{"compound": "δ-Ga", "space_group": "R-3m", "method": "DFT-r2SCAN", "CIE 1976 lightness": 95, "CIE 1976 a* coordinate": 0.00, "yellowness (b*)": 0.00, "C*_ab": 0.00}